Calculated properties

HSE06 predicts that LiNaKAs (P6₃mc, #186) has a calculated least direct gap of 0.63 eV.